{"compound": "AgZn3InS5", "space_group": "#1", "system": "vacancy on the zinc sublattice, 1a (0.5, 0.34, 0.01), allowed μ_i giving the lowest defect ΔH_f", "method": "r2SCAN with HSE06 band edges", "remark": "further charges may be stable", "formation energy at the VBM for charge state +2 [eV]": 1.62, "formation energy at the VBM for charge state 0 [eV]": 2.08, "formation energy at the VBM for charge state -1 [eV]": 2.63, "formation energy at the VBM for charge state -2 [eV]": 3.60}
{"compound": "Cd2GeSiAs4", "space_group": "I-4", "system": "As vacancy, in the growth that favours it most", "method": "r2SCAN+rVV10 with HSE06 band edges", "formation energy at the VBM for charge state +3 [eV]": 2.53, "formation energy at the VBM for charge state +2 [eV]": 2.19, "formation energy at the VBM for charge state +1 [eV]": 1.82, "formation energy at the VBM for charge state 0 [eV]": 2.25, "formation energy at the VBM for charge state -1 [eV]": 2.38, "formation energy at the VBM for charge state -2 [eV]": 3.61}
{"compound": "Sr3O(CO4)", "space_group": "I4/mcm", "system": "interstitial H, in the growth that favours it most", "method": "r2SCAN with HSE06 band edges", "formation energy at the VBM for charge state +1 [eV]": -1.30, "formation energy at the VBM for charge state -1 [eV]": 6.46}
{"compound": "indium antimonate", "space_group": "#14", "system": "silicon at the antimony position, optimal growth conditions for forming the defect", "method": "r2SCAN with HSE06 band edges", "remark": "further charges may be stable", "formation energy at the VBM for charge state +1 [eV]": 2.67, "formation energy at the VBM for charge state 0 [eV]": 3.16, "formation energy at the VBM for charge state -1 [eV]": 4.48}
{"compound": "Ba2BiInSe5", "space_group": "#36", "system": "holmium at the bismuth position, optimal growth conditions for forming the defect", "method": "r2SCAN+rVV10 with HSE06 band edges", "formation energy at the VBM for charge state +2 [eV]": 0.33, "formation energy at the VBM for charge state 0 [eV]": -0.05}
{"compound": "TeO2", "space_group": "C2/c", "system": "interstitial O, in the growth that favours it most", "method": "r2SCAN+rVV10 with HSE06 band edges", "remark": "further charges may be stable", "formation energy at the VBM for charge state 0 [eV]": 1.68, "formation energy at the VBM for charge state -2 [eV]": 5.68}
{"compound": "CaGe(BO3)2", "space_group": "#148", "system": "erbium at the calcium position, optimal growth conditions for forming the defect", "method": "r2SCAN with HSE06 band edges", "formation energy at the VBM for charge state +1 [eV]": -3.09, "formation energy at the VBM for charge state 0 [eV]": 2.68, "formation energy at the VBM for charge state -1 [eV]": 7.25}
{"compound": "MgCdTe2", "space_group": "#160", "system": "lithium at the magnesium position, optimal growth conditions for forming the defect", "method": "r2SCAN+rVV10 with HSE06 band edges", "formation energy at the VBM for charge state +1 [eV]": 1.63, "formation energy at the VBM for charge state 0 [eV]": 1.20, "formation energy at the VBM for charge state -1 [eV]": 1.31}
{"compound": "MgHgCd2S4", "space_group": "I-42m", "system": "N on S's site, in the growth that favours it most", "method": "r2SCAN+rVV10 with HSE06 band edges", "formation energy at the VBM for charge state +3 [eV]": 3.04, "formation energy at the VBM for charge state +2 [eV]": 3.09, "formation energy at the VBM for charge state +1 [eV]": 3.50, "formation energy at the VBM for charge state -1 [eV]": 4.95}
{"compound": "La2MoO6", "space_group": "#142", "system": "interstitial molybdenum, optimal growth conditions for forming the defect", "method": "r2SCAN with HSE06 band edges", "formation energy at the VBM for charge state +6 [eV]": -10.63, "formation energy at the VBM for charge state +5 [eV]": -8.79, "formation energy at the VBM for charge state +4 [eV]": -6.95, "formation energy at the VBM for charge state +3 [eV]": -4.78, "formation energy at the VBM for charge state +1 [eV]": 0.14, "formation energy at the VBM for charge state 0 [eV]": 3.11}
{"compound": "X1-LSO", "system": "magnesium at the lutetium position, Wyckoff position 4e (0.03, 0.12, 0.23), at the chemical potential limit most favorable to the defect", "method": "r2SCAN with HSE06 band edges", "remark": "further charges may be stable", "formation energy at the VBM for charge state +1 [eV]": 2.04, "formation energy at the VBM for charge state 0 [eV]": 1.94, "formation energy at the VBM for charge state -1 [eV]": 2.91}
{"compound": "C16H12N2O8", "space_group": "#2", "system": "vacancy on the carbon sublattice, chemical potentials from equilibrium with the compound's decomposition products, position 2i, (x, y, z) = (0.31, 0.14, 0.06)", "method": "r2SCAN+rVV10 with HSE06 band edges", "formation energy at the VBM for charge state 0 [eV]": 0.33}
{"compound": "AcBi3S6", "space_group": "#11", "system": "tin at the bismuth position, Wyckoff position 2e (0.06, 0.25, 0.16), at the chemical potential limit most favorable to the defect", "method": "r2SCAN+rVV10 with HSE06 band edges", "remark": "further charges may be stable", "formation energy at the VBM for charge state +1 [eV]": -0.51, "formation energy at the VBM for charge state 0 [eV]": 0.70, "formation energy at the VBM for charge state -1 [eV]": 1.76}
{"compound": "CaZrGeO5", "space_group": "#2", "system": "aluminum at the zirconium position, 1a (0, 0, 0), allowed μ_i giving the lowest defect ΔH_f", "method": "r2SCAN with HSE06 band edges", "remark": "further charges may be stable", "formation energy at the VBM for charge state 0 [eV]": 1.73, "formation energy at the VBM for charge state -1 [eV]": 3.55}
{"compound": "Si2Se3S", "space_group": "#8", "system": "phosphorus at the silicon position, optimal growth conditions for forming the defect", "method": "r2SCAN+rVV10 with HSE06 band edges", "formation energy at the VBM for charge state +1 [eV]": -0.37, "formation energy at the VBM for charge state 0 [eV]": 1.01, "formation energy at the VBM for charge state -1 [eV]": 2.92}
{"compound": "Al3BC3", "space_group": "P63cm", "system": "interstitial Al, in the growth that favours it most", "method": "r2SCAN with HSE06 band edges", "formation energy at the VBM for charge state +3 [eV]": 0.62, "formation energy at the VBM for charge state +2 [eV]": 2.08, "formation energy at the VBM for charge state 0 [eV]": 4.93, "formation energy at the VBM for charge state -1 [eV]": 6.78, "formation energy at the VBM for charge state -2 [eV]": 9.04, "formation energy at the VBM for charge state -3 [eV]": 11.72}